Calculations on a surface Hf atom (bonded to 6 O, and to Cl of the adsorbate; 1.3 Å below the adsorbate-free surface's top heavy atom) beside reacted SiH3Cl (split into SiH3 (on O) and Cl (on Hf)) on amorphous HfO2 surface with OH at an areal density of 6.7 nm⁻² (adsorbed at an areal density of 0.84/nm²) with PBEsol ΔSCF on r2SCAN+rVV10 geometries (remark: its lab check passed, but had no case like this; one small patch, and a learned potential made the glass; other products may be lower; less sure for a transition metal in a compound) yield a core-level Hf 4f7/2 binding-energy shift (relative to the substrate's own line) of 0.80 eV.